TiV3NiZn (space group I4/mmm)
functional: HSE06
remark: doubtful: the cell and its end members may not have kept one structure
enthalpy of mixing ΔH_mix from the P4/mmm end members Ti4NiZn and V4NiZn: 60.43 meV/atom